AgCu3 (space group P-1, #2) by DFT-r2SCAN -> absorptive part of the interband relative permittivity at 3 eV 6.0, absorptive part of the interband relative permittivity at 5 eV 5.1
Cr10O15Sr (space group Cmce, #64) by r²SCAN+U shifted to the HSE06 gap -> n∞ 3.14, ε∞ 9.88, refractive index at a wavelength of 589 nm 1.50, Δn(λ → ∞) 0.894, birefringence (λ = 589 nm) 1.109, photon energy at which the direct absorption coefficient reaches 1 μm⁻¹ 0.97 eV
Co3La8 (space group R-3, #148) by DFT-r2SCAN -> D(EF) 0.91 per eV per atom
GeMnO6Sn (space group P42nm, #102) by r²SCAN+U -> minimum germanium–oxygen bond distance d_min 1.89 Å, minimum manganese–oxygen bond distance d_min 1.91 Å, minimum tin–oxygen bond distance d_min 2.04 Å
PbTh(AsO4)2 (space group C2/m) by r²SCAN+SOC -> valence-band spin splitting 0.00 meV, linear-in-k valence-band spin-splitting parameter 0.00 eV Å, conduction-band spin splitting 0.00 meV, SOC-induced spin-splitting parameter α (conduction band) 0.00 eV Å
AlTiZn (space group Imma, #74) by DFT-r2SCAN -> net spin moment 0.0 μB/atom
Cr2PuRb3Se6 (space group C2/m, #12) by r²SCAN+rVV10 -> valence-band effective DOS at 300 K 1.1e+20 cm⁻³, splitting between the top valence band and the next same-spin band 0.05 eV, separation of the valence-band edges of the two spin channels 0.94 eV
SbTe3 (space group C2/m, #12) by r²SCAN+rVV10 -> absorptive part of the interband relative permittivity at 3 eV 1.9, absorptive part of the interband relative permittivity at 5 eV 0.71